Cr5B3 (I4/mcm, tetragonal) by linear response in r²SCAN → electron-phonon coupling λ in r2SCAN 0.55